First-principles data

Task: estimate the B3LYP-D4/C-PCM result for the first transition state in the aqueous cleavage of the Ge-Ge bond of GeH(GeH3)(OH)-GeH3 (a cluster model of germanium) by water (helped by NH3) (3 further explicit waters, etchant at 1 mol/L, associative path; at this point: Ge-O forms and H transfer).
Answer: Ge-Ge distance (bond to the leaving group) 2.438 Å, magnitude of the imaginary frequency 821 cm-1, Ge-O distance (forming bond) 2.236 Å and angle between the forming bond and the bond to the leaving group 88 degrees

Q: What does B3LYP-D4/C-PCM give for the second transition state in the aqueous cleavage of the Ge-Ge bond of Ge(GeH3)(OH)2-GeH3 (a cluster model of germanium) by water (4 further explicit waters, in pure water, associative path; at this point: Ge-Ge breaks)?
A: The Ge-Ge distance (bond to the leaving group) is 3.367 Å and the magnitude of the imaginary frequency is 87 cm-1.

Task: estimate the B3LYP-D4/C-PCM result for the first transition state in the aqueous cleavage of the Ge-Ge bond of Ge(OH)2F-GeH3 (a cluster model of germanium) by water (3 further explicit waters, in pure water, associative path; at this point: Ge-O forms and 2 H transfers).
Answer: Ge-Ge distance (bond to the leaving group) 2.438 Å, magnitude of the imaginary frequency 689 cm-1, Ge-O distance (forming bond) 1.975 Å and angle between the forming bond and the bond to the leaving group 98 degrees

Q: What does B3LYP-D4/C-PCM give for the second transition state in the aqueous cleavage of the Ge-Ge bond of Ge(GeH3)(OH)2-GeH3 (a cluster model of germanium) by F⁻ (1 further explicit water, etchant at 1 mol/L, associative path; at this point: Ge-Ge breaks)?
A: The Ge-Ge distance (bond to the leaving group) is 3.543 Å and the magnitude of the imaginary frequency is 32 cm-1.